Simulation summary

r2SCAN with HSE06 band edges run on potassium thallium oxide KTlO2 (space group R-3m), Tl-site vacancy, Δμ at the growth limit of lowest defect ΔH_f finished: ΔE_f(q = +3) with the Fermi energy at the VBM = 2.56 eV, ΔE_f(q = +2) with the Fermi energy at the VBM = 2.20 eV, ΔE_f(q = +1) with the Fermi energy at the VBM = 3.09 eV, ΔE_f(q = -2) with the Fermi energy at the VBM = 7.77 eV, ΔE_f(q = -3) with the Fermi energy at the VBM = 9.27 eV